tetragonal CuTa (P4/mmm); PBEsol; density of states within about 0.2 eV of the Fermi level: 0.845 states/eV per atom; mean Fermi velocity: 5.252 10⁵ m/s; shear modulus (Hill average): 62.26 GPa; Young's modulus (Hill average): 168.9 GPa; elastic constant C11: 270.9 GPa; elastic constant C12: 169.9 GPa
SiGe (P63/mmc); PBEsol; density of states within about 0.2 eV of the Fermi level: 0.367 states/eV per atom; mean Fermi velocity: 11.01 10⁵ m/s; energy relative to the P-6m2 structure: 242.1 meV/atom
orthorhombic MoVHf2Si4 (Pmmm); PBEsol; density of states within about 0.2 eV of the Fermi level: 0.817 states/eV per atom
Laves phase Bi2Rb; r2SCAN+D4 (remark: doubtful); density of states within about 0.2 eV of the Fermi level: 0.643 states/eV per atom
hexagonal NiRu2 (P-62m); PBEsol; density of states within about 0.2 eV of the Fermi level: 1.147 states/eV per atom; Drude plasma energy (mean over directions): 4.751 eV; Drude plasma energy (in the basal plane): 4.451 eV; Drude plasma energy (along c): 5.301 eV; resistivity times mean free path, ρλ (mean over directions): 6.927 10⁻¹⁶ Ω m²; resistivity times mean free path, ρλ (in the basal plane): 8.006 10⁻¹⁶ Ω m²
monoclinic NiPt3GeSi3 (Pm), under 16 GPa pressure; r2SCAN; density of states within about 0.2 eV of the Fermi level: 0.225 states/eV per atom
hexagonal Co6MoW (P-6m2); SCAN; density of states within about 0.2 eV of the Fermi level: 0.625 states/eV per atom; spin polarisation near the Fermi level: 22.10 %; largest spin moment on one atom: 0.728 μB
cubic RuAl2 (Fm-3m), lattice fixed to that of Al2Cu; LDA; density of states within about 0.2 eV of the Fermi level: 0.375 states/eV per atom; mean Fermi velocity: 8.189 10⁵ m/s
Ni3Sn (Fm-3m); LDA; density of states within about 0.2 eV of the Fermi level: 0.718 states/eV per atom; mean Fermi velocity: 4.611 10⁵ m/s
monoclinic ZnMg2Si2 (P2/c); PBEsol (remark: doubtful); density of states within about 0.2 eV of the Fermi level: 0.205 states/eV per atom
monoclinic WMn3P2As2 (Pm), (001) in-plane biaxial strain of +2.4%; PBEsol; density of states within about 0.2 eV of the Fermi level: 0.500 states/eV per atom; spin polarisation near the Fermi level: -25.56 %; largest spin moment on one atom: 2.048 μB; energy relative to the unstrained cell: 12.56 meV/atom; mean in-plane stress, positive in tension: 6.040 GPa
LaIn2Bi2As (P-6m2), at 1 GPa; LDA (remark: doubtful); density of states within about 0.2 eV of the Fermi level: 0.151 states/eV per atom
ThCr2Si2-type BaPd2As2 (I4/mmm), started as I4/mmm; PBE; density of states within about 0.2 eV of the Fermi level: 0.437 states/eV per atom
CoNi3Ge2Si2 (Pm); r2SCAN+rVV10; density of states within about 0.2 eV of the Fermi level: 0.284 states/eV per atom
orthorhombic Pb4C3Ge (Amm2), +2% uniaxial deformation along [001], cell otherwise fixed; revPBE+D3(BJ); density of states within about 0.2 eV of the Fermi level: 0.172 states/eV per atom
PtPd2NiSi4 (Pm), +2.25% uniaxial strain along [010]; LAK; density of states within about 0.2 eV of the Fermi level: 0.260 states/eV per atom
SnHfS2Te2, two-dimensional structure, uniaxial ΔL/L0 = +3% along the in-plane direction orthogonal to a shortest lattice vector; PBE; density of states within about 0.2 eV of the Fermi level: 0.256 states/eV per atom
rhombohedral MoV2TaO6 (R3); PBEsol; density of states within about 0.2 eV of the Fermi level: 0.416 states/eV per atom; spin polarisation near the Fermi level: 75.52 %; largest spin moment on one atom: 1.481 μB
AlB2-type LuB2; rSCAN; density of states within about 0.2 eV of the Fermi level: 0.262 states/eV per atom; mean Fermi velocity: 7.254 10⁵ m/s
Pd3Ir (C2/c); LDA; density of states within about 0.2 eV of the Fermi level: 1.447 states/eV per atom
orthorhombic Sn2CuAg5 (Pmm2), (100) biaxial strain, ε∥ = -3%, ε⊥ = 0; revTPSS; density of states within about 0.2 eV of the Fermi level: 0.229 states/eV per atom
α-AuTi; PBE; density of states within about 0.2 eV of the Fermi level: 0.522 states/eV per atom; mean Fermi velocity: 4.242 10⁵ m/s
HfNbS4, sheet, +2.4% uniaxial strain along a shortest lattice vector; PBE; density of states within about 0.2 eV of the Fermi level: 0.402 states/eV per atom
monoclinic TaGaSe4 (P2/m); PBE+D3(BJ); density of states within about 0.2 eV of the Fermi level: 0.301 states/eV per atom
NbSiC2 (P-4m2); PBE; density of states within about 0.2 eV of the Fermi level: 0.658 states/eV per atom; mean Fermi velocity: 3.352 10⁵ m/s
tetragonal NbTiPb2O6 (P4/mmm); LAK; density of states within about 0.2 eV of the Fermi level: 0.238 states/eV per atom
monoclinic Mo7Ti (P2/m), [100]–[010] shear strain: +5.4%; PBE; density of states within about 0.2 eV of the Fermi level: 0.568 states/eV per atom; energy relative to the unstrained cell: 17.63 meV/atom; shear stress: 6.433 GPa
orthorhombic AlInIr2Sc4 (Pmmm); PBEsol; density of states within about 0.2 eV of the Fermi level: 0.562 states/eV per atom
TaNbC2 (R-3m); PBEsol; density of states within about 0.2 eV of the Fermi level: 0.328 states/eV per atom; mean Fermi velocity: 7.640 10⁵ m/s
orthorhombic Al4CuIrRu2 (Pmmm), (100) in-plane biaxial strain of +2.25%; PBE; density of states within about 0.2 eV of the Fermi level: 0.278 states/eV per atom; energy relative to the unstrained cell: 12.68 meV/atom; mean in-plane stress, positive in tension: 6.873 GPa
tetragonal VLaO2S (P4/mmm), under 8 GPa pressure; PBEsol; density of states within about 0.2 eV of the Fermi level: 0.576 states/eV per atom; spin polarisation near the Fermi level: 14.01 %
L12 Pt3Y (Pm-3m); PBE; density of states within about 0.2 eV of the Fermi level: 0.690 states/eV per atom; mean Fermi velocity: 3.996 10⁵ m/s